{"formula": "AlH3(N(CH3)3) adsorbed on Al/Ni-terminated NiAl(110) precovered with 1.8 (Cp) per nm²", "case": "surface cell area 1.64 nm²", "xc": "optB88-vdW//rev-vdW-DF2", "remark": "the same calculation in rev-vdW-DF2 missed its lab check on clean surfaces", "adsorption energy E_ads (negative = bound) [eV]": -1.79}
{"formula": "4H-carborundum", "case": "complex of a Si vacancy and interstitial H, 4H polytype, charge -2, C1 but nearly Cs symmetry, local vibrational mode: the 3rd highest of 3, a bend or wag of H across its bond to C", "xc": "PBEsol at r2SCAN's lattice", "remark": "may lie within the host's longitudinal optical band", "harmonic wavenumber [cm^-1]": 960}